According to r2SCAN on HSE06 geometries, the Al-Ga pair (Al_Ge–Ga_Ge) in rutile GeO2 (P4_2/mnm) (defect charge 0, total spin 1, approximate point group Cs) has a total spin-up minus spin-down population of the Al atoms of -0.01 electrons, a total spin-up minus spin-down population of the Ga atoms of -0.01 electrons, a total spin-up minus spin-down population of the Ge atoms of -0.05 electrons and a total spin-up minus spin-down population of the O atoms of 2.07 electrons.
According to PBEsol on HSE06 geometries, the Be-Hf pair (Be_Al–Hf_Al) in wurtzite AlN (q = -1, S = 1/2, approximately C1 symmetry) has a total spin-up minus spin-down population of the Al atoms of 0.34 electrons, a total spin-up minus spin-down population of the Be atoms of 0.00 electrons, a total spin-up minus spin-down population of the Hf atoms of 0.32 electrons and a total spin-up minus spin-down population of the N atoms of 0.34 electrons.
At the DD-PBE0 on HSE06 geometries level, the Al-Al pair (Al_Si–Al_Si) in 4H-CSi (4H, charge 0, S = 1, kk configuration (both on quasi-cubic Si sites), approximately Cs symmetry) (remark: the ground state is unsure; probably depends on the cell's size) shows a total spin-up minus spin-down population of the Al atoms of 0.06 electrons, a total spin-up minus spin-down population of the C atoms of 1.87 electrons and a total spin-up minus spin-down population of the Si atoms of 0.07 electrons.
According to PBEsol on HSE06 geometries, the Al-O pair (Al_La–O_i) in A-type La2O3 (q = +1, S = 1/2, approximately C1 symmetry) has a total spin-up minus spin-down population of the Al atoms of 0.00 electrons, a total spin-up minus spin-down population of the La atoms of 0.01 electrons and a total spin-up minus spin-down population of the O atoms of 1.00 electrons.
At the r2SCAN on HSE06 geometries level, the Al-Ti pair (Al_Si–Ti_Hf) in hafnon (HfO4Si) (charge state 0, total spin 1/2, point group approx. Cs) shows a total spin-up minus spin-down population of the Al atoms of -0.01 electrons, a total spin-up minus spin-down population of the Hf atoms of -0.01 electrons, a total spin-up minus spin-down population of the O atoms of 1.05 electrons, a total spin-up minus spin-down population of the Si atoms of 0.00 electrons and a total spin-up minus spin-down population of the Ti atoms of -0.03 electrons.
At the DD-PBE0 on HSE06 geometries level, the Cl-Si pair (Cl_O–Si_Al) in α-Al2O3 (R-3c) (q = +1, S = 1/2, approximately C1 symmetry) (remark: this charge is never the stable one) shows a total spin-up minus spin-down population of the Al atoms of 0.04 electrons, a total spin-up minus spin-down population of the Cl atoms of 0.10 electrons, a total spin-up minus spin-down population of the O atoms of 0.33 electrons and a total spin-up minus spin-down population of the Si atoms of 0.52 electrons.
According to HSE06, the Al-Y pair (Al_Hf–Y_Zr) in HfO4Zr (Pc) (polar o-phase, (001) planes stacked Hf/Zr/Hf/Zr, q = -1, spin state S = 1/2, local symmetry ~C1) (remark: this charge is never the stable one) has a total spin-up minus spin-down population of the Al atoms of -0.01 electrons, a total spin-up minus spin-down population of the Hf atoms of -0.01 electrons, a total spin-up minus spin-down population of the O atoms of 1.03 electrons, a total spin-up minus spin-down population of the Y atoms of 0.00 electrons and a total spin-up minus spin-down population of the Zr atoms of -0.01 electrons.
At the r2SCAN on HSE06 geometries level, the Al-Al pair (Al_Sn–Al_Sn) in rutile O2Sn (spin-1 center in the 0 charge state, symmetry close to C1) shows a total spin-up minus spin-down population of the Al atoms of -0.02 electrons, a total spin-up minus spin-down population of the O atoms of 2.06 electrons and a total spin-up minus spin-down population of the Sn atoms of -0.03 electrons.
At the PBEsol on HSE06 geometries level, the Al-N pair (Al_In–N_O) in bixbyite In2O3 (Ia-3) (0 charge state, spin-1/2, at the In site with 6 O neighbors at an average distance of 2.18 Å, near-C1 symmetry) shows a total spin-up minus spin-down population of the Al atoms of -0.01 electrons, a total spin-up minus spin-down population of the In atoms of 0.01 electrons, a total spin-up minus spin-down population of the N atoms of 0.72 electrons and a total spin-up minus spin-down population of the O atoms of 0.27 electrons.
According to PBEsol on HSE06 geometries, the Al-N pair (Al_C–N_C) in cubic diamond (C) (charge state -1, total spin 1/2, point group approx. Cs) has a total spin-up minus spin-down population of the Al atoms of 0.00 electrons, a total spin-up minus spin-down population of the C atoms of 0.80 electrons and a total spin-up minus spin-down population of the N atoms of 0.20 electrons.